Simulation summary

Calculations on GeSiAs2O (Cc) with SevenNet-l3i5 (machine-learned potential) yield a lowest optical phonon at the zone centre (negative if imaginary) of 52.83 cm⁻¹.

With DFT-PBEsol, we obtain for Na3BS3 (C2/c) ([001]–[010] shear strain: +1.5%) a lowest optical phonon at the zone centre (negative if imaginary) of 33.01 cm⁻¹, a mean electronic relative permittivity of 3.810 and a long-wavelength refractive index (mean over directions) of 1.952.